DFT results

| Crystal | Space group | System | Method | Mean NN distance [Å] | Separation of the film's two opposite outermost atomic planes [Å] | Closest atom–atom distance [Å] |
|---|---|---|---|---|---|---|
| alpha-Ca | - | (110) surface, 5.9 Å slab | PBE | 3.770 | 3.723 | 3.723 |
| ordered Hg0.5Zn0.5S | R3m | (11-20) surface, 5.9 Å slab | PBEsol | 2.322 | 4.482 | 2.256 |
| Co2Fe | P-6m2 | (11-20) surface, 6.1 Å slab | PBEsol | 2.372 | 5.006 | 2.328 |
| B20 CoSi | P213 | (001) surface, 6.6 Å film | r²SCAN | 2.284 | 5.050 | 2.264 |
| ordered Hg0.5Cd0.5 | R-3m | (11-20) surface, 10.6 Å slab | PBE | 3.040 | 9.382 | 3.004 |
| Sn2LiAs2 | R-3m | (11-20) surface, 6.0 Å slab | PBEsol | 2.651 | 4.588 | 2.494 |
| W3Nb2 | Fmmm | (010) surface, 9.1 Å slab | PBE | 2.734 | 6.885 | 2.670 |
| Nb2TiCN2 | Imm2 | (010) surface, 4.3 Å slab | PBEsol | 2.109 | 2.383 | 2.065 |
| LiMg7 | P-6m2 | (11-20) surface, 4.8 Å film | PBEsol | 3.061 | 3.114 | 2.988 |
| trirutile-type Ta2MgO6 | - | (100) surface, 7.2 Å slab | PBE | 1.928 | 6.884 | 1.828 |
| C54 TiGe2 | - | (100) surface, 3.7 Å slab | PBEsol | 2.516 | 2.389 | 2.443 |
| MoNbB4 | P6/mmm | (11-20) surface, 4.6 Å slab | PBEsol | 1.952 | 3.074 | 1.743 |